Computed values

At the r2SCAN level, an iron dopant on a gold site in AuPt₃ in #221 (substitution level 1/8) shows a substitution energy of -1.39 eV. At the MACE-MPA-0 (machine-learned potential) level, a ruthenium dopant on an iron site in Fe₂MnSi in #225 (substitution level 1/16) shows a substitution energy of 0.02 eV. At the PBEsol level, a hafnium dopant on an yttrium site (5-fold site) in Y₄C₅ in #55 (substitution level 1/16) shows a substitution energy of -0.61 eV. According to r2SCAN, a phosphorus dopant on a boron site in Rh₆BSn₄ in #194 (substitution level 1/4) has a substitution energy of 0.33 eV. According to r2SCAN, Cl substituting for B (site 2 of 3) in YB4 in P4/mbm (1 in 32) has a substitution energy of 5.66 eV. At the HSE06 level, an indium dopant on a palladium site (next to 4 Al and 8 Pd) in AlPd₆Ta in #123 (substitution level 1/24) (remark: doubtful: it includes the strain energy of another functional's geometry) shows a substitution energy of 1.12 eV. At the r2SCAN level, an arsenic dopant on a germanium site in Pd₃BaGe in #74 (substitution level 1/6) shows a substitution energy of -0.36 eV. At the HSE06 level, a phosphorus dopant on a sulfur site (next to 1 Cd and 3 Mg) in Cd₃Mg₂S₃Se₂ in #8 (substitution level 1/9) shows a substitution energy of 3.20 eV. According to HSE06, a hafnium dopant on a zirconium site (3-fold site) in Zr₃GeN₂ in #194 (substitution level 1/18) (remark: doubtful: it includes the strain energy of another functional's geometry) has a substitution energy of 0.23 eV. According to MACE-MPA-0 (machine-learned potential), an antimony dopant on a tellurium site (next to 4 Ag and 2 Bi) in BiAg₃Te₄ in #12 (substitution level 1/12) has a substitution energy of 0.50 eV. At the HSE06 level, a rhodium dopant on a silicon site in Nb₃Si₂ in #127 (substitution level 1/12) shows a substitution energy of 0.46 eV. According to PBEsol, a zinc dopant on a tungsten site in WHfSi in #62 (substitution level 1/8) has a substitution energy of 0.98 eV. At the PBEsol level, F substituting for O in Al2CO in I-42d (1 in 8) shows a substitution energy of 2.39 eV. According to PBEsol, a tantalum dopant on a copper site in Heusler AlCu₂Ti (substitution level 1/16) has a substitution energy of 1.55 eV. At the SevenNet-0 (machine-learned potential) level, Mg substituting for Ag in BaScAgS2Se in Cmcm (1 in 6) shows a substitution energy of -2.00 eV. At the PET-OMat-S (machine-learned potential) level, a sulfur dopant on a bromine site (1-fold site) in Rb₂TeBr₆ in #87 (substitution level 1/24) shows a substitution energy of 1.83 eV. At the PET-OMat-S (machine-learned potential) level, a scandium dopant on a tantalum site in CuCo₂Ta in #123 (substitution level 1/8) shows a substitution energy of -0.43 eV. At the SOGGA level, Li substituting for Au (10-fold site) in Au2CuSn in R3m (1 in 16) (remark: doubtful: it includes the strain energy of another functional's geometry) shows a substitution energy of -0.50 eV. According to MS-PBEl, an aluminum dopant on a germanium site in Ir₂Ti₃Ge₃ in #189 (substitution level 1/9) (remark: doubtful: it includes the strain energy of another functional's geometry) has a substitution energy of 0.11 eV. According to r2SCAN, a tungsten dopant on a molybdenum site (next to 2 N) in Mo₃Ta₃CN₃ in #99 (substitution level 1/12) has a substitution energy of 0.30 eV. According to SOGGA, a lead dopant on a tin site in SnZrBa₂O₆ in #225 (substitution level 1/4) has a substitution energy of 3.03 eV. At the PBEsol level, a nickel dopant on a germanium site in α-quartz GeO₂ in #152 (substitution level 1/9) shows a substitution energy of 5.26 eV. According to HSE06, a copper dopant on a zinc site (site 5 of 6) in Zn₈SeTe₇ in #25 (substitution level 1/16) (remark: doubtful: it includes the strain energy of another functional's geometry) has a substitution energy of 1.52 eV. At the r2SCAN level, a calcium dopant on a sodium site (6-fold site) in Na₃Fr₂I₅ in #12 (substitution level 1/9) (remark: doubtful) shows a substitution energy of 0.97 eV. According to HSE06, a silver dopant on a magnesium site (site 2 of 5) in SnInMg₁₄ in #123 (substitution level 1/28) has a substitution energy of -0.34 eV. According to r2SCAN, a copper dopant on a silver site (site 1 of 2) in AgCo in #156 (substitution level 1/18) has a substitution energy of -0.19 eV. At the MS0 level, Zr substituting for W in TaWMo3 in I4mm (1 in 5) (remark: doubtful: it includes the strain energy of another functional's geometry) shows a substitution energy of 0.10 eV. According to HSE06, a lead dopant on a sodium site (next to 3 F and 3 O) in Na₂BSO₄F₃ in #2 (substitution level 1/8) has a substitution energy of 4.50 eV. According to optB88-vdW, a tin dopant on an iridium site in IrMo₃ in #223 (substitution level 1/8) (remark: doubtful: it includes the strain energy of another functional's geometry) has a substitution energy of 0.86 eV. According to PBEsol, a tin dopant on an indium site in PbIn₂HgCl₄ in #12 (substitution level 1/6) has a substitution energy of 0.82 eV. At the PBEsol+D3 level, Te substituting for Se (2-fold site) in Ga5P3Se3 in Pm (1 in 9) (remark: doubtful: it includes the strain energy of another functional's geometry) shows a substitution energy of 0.62 eV. At the SCAN level, a strontium dopant on a rubidium site in CoKRb₂H₆ in #225 (substitution level 1/8) (remark: doubtful: it includes the strain energy of another functional's geometry) shows a substitution energy of 0.17 eV.